Calculated properties

| Formula | Symmetry | Functional | Mass density [g/cm^3] | Formation energy with respect to competing phases [meV atom⁻¹] | Cohesive energy of the solid [eV/atom] | N(EF) [per eV per atom] |
|---|---|---|---|---|---|---|
| Sc7Ta2N11 | P4/mmm | r2SCAN+rVV10 | 6.08 | 115 | 6.77 | 0.28 |